Calculated properties

[r2SCAN ΔSCF on r2SCAN+rVV10 geometries] hydroxylated monoclinic HfO2(-111) surface (2.3 terminal OH/nm², 2.3 bridging OH/nm²), surface O atom (bonded to H and Hf, and to Si of the adsorbate; donating an H bond to Cl; 0.1 Å above the adsorbate-free surface's top heavy atom) beside reacted SiCl4 (split into Cl3Si (on Hf and O) and Cl (on Hf)), adsorbed at an areal density of 0.76/nm² (remark: its lab check passed, but had no case like this; other products may be lower): O 1s XPS binding energy referred to the vacuum level of the surface before adsorption and calibrated to a single measured peak = 537.84 eV, ΔEB(O 1s) relative to the substrate line = 2.63 eV, initial-state contribution to the O 1s core-level shift relative to the substrate peak = 1.51 eV, O 1s final-state shift vs. the substrate line = 1.12 eV
[r2SCAN ΔSCF on r2SCAN+rVV10 geometries] bare, unpassivated (0001) surface of the α polymorph of Al2O3, surface O atom (bonded to 2 Al, and to Si of the adsorbate; 0.2 Å above the adsorbate-free surface's top heavy atom) beside reacted Si2H6 (split into H5Si2 (on O) and H (on Al)), adsorbed at an areal density of 0.73/nm² (remark: its lab check passed, but had no case like this; other products may be lower): O 1s XPS binding energy referred to the vacuum level of the surface before adsorption and calibrated to a single measured peak = 537.18 eV, ΔEB(O 1s) relative to the substrate line = 1.84 eV, initial-state contribution to the O 1s core-level shift relative to the substrate peak = 1.76 eV, O 1s final-state shift vs. the substrate line = 0.08 eV
[HSE06 ΔSCF on r2SCAN+rVV10 geometries] α-cristobalite SiO2(101) with 4.9 single silanols per nm², O atom (in Cl3HfOZn; bonded to Zn and Hf) of the adsorbed product of the step Zn-O-H* + HfCl4 → Zn-O-HfCl3* + HCl (earlier: ZnMe2 binds at O-H and loses Me as CH4, then H2O replaces the grafted group's Me with OH, releasing CH4), coverage 0.61 per nm² (remark: its lab check passed, but had no case like this; the product may have lower forms): O 1s XPS binding energy referred to the vacuum level of the surface before adsorption and calibrated to a single measured peak = 536.42 eV, ΔEB(O 1s) relative to the substrate line = -1.53 eV